Simulation summary

lithium ytterbium oxide [#141], (0 0 1) surface plane, O-terminated, with LiYb beneath by DFT-r2SCAN → γ_surf 0.79 J m-2
MnPtS4 [#12], (1 0 0) surface plane, terminated by 2 S, with MnPt beneath by r²SCAN+rVV10 → γ_surf 0.18 J m-2
MgAl2O4 spinel [Fd-3m], Li on Mg's site, in the growth that favours it most by r²SCAN with HSE06 band edges (remark: further charges may be stable) → E_f(q = 0, E_F = E_VBM) 1.69 eV, E_f(q = -1, E_F = E_VBM) 3.56 eV
L21 Ru2VGa, (1 0 0) surface plane, terminated by a half-occupied layer of Ru, with VGa beneath by DFT-r2SCAN → directionally averaged tensile surface stress 2.7 N/m
fluorite-type neptunium dihydride, (1 1 1) surface plane, H-terminated, with Np beneath by DFT-r2SCAN → m_loc of the uppermost Np sites 3.25 μ_B
hafnium oxide [#29], vacancy-Sc pair (VO–ScHf) by DFT-r2SCAN → pairing energy ((Sc_Hf–Vac_O)^2+ from Sc_Hf^0 + Vac_O^2+, > 0 is attractive) 0.47 eV, pairing energy ((Sc_Hf–Vac_O)^+ from Sc_Hf^- + Vac_O^2+, > 0 is attractive) 0.77 eV, pairing energy ((Sc_Hf–Vac_O)^0 from Sc_Hf^- + Vac_O^+, > 0 is attractive) 0.47 eV, pairing energy ((Sc_Hf–Vac_O)^- from Sc_Hf^- + Vac_O^0, > 0 is attractive) 0.03 eV, pairing energy ((Sc_Hf–Vac_O)^3- from Sc_Hf^- + Vac_O^2-, > 0 is attractive) -0.24 eV
Pd5SnP [#123], (1 1 2) surface plane, terminated by 2 Pd, with PdSnP beneath by DFT-r2SCAN → γ_surf 1.19 J m-2
diamond cubic silicon, interstitial Zn atom (Zn_i) by r²SCAN with HSE06 band edges (remark: further charges may be stable) → (+/0) defect level above the top of the valence band 0.87 eV, (+/0) defect level below the bottom of the conduction band 0.28 eV
Na2S2O7 [P-1], (010) surface, ending in O over O and Na by DFT-r2SCAN → offset of occupied surface levels above the VB edge 0.30 eV, directionally averaged tensile surface stress 0.3 N/m
CmSeI [#59] by r²SCAN+rVV10 → E_vac − E_CBM (monolayer) 4.05 eV, layer thickness z_max − z_min from atomic coordinates 6.83 Å, interlayer spacing in the crystal 8.86 Å, d_min (interlayer, atom to atom) 4.17 Å
Hf3SnO8 [#3], native Sn interstitial (Sn_i), at the chemical potential limit most favorable to the defect by r²SCAN with HSE06 band edges (remark: further charges may be stable) → energy of defect formation with the Fermi level at the gap centre 3.05 eV
NbO2 [P21/c], (001) surface, ending in O over O and Nb by DFT-r2SCAN → WF 4.51 eV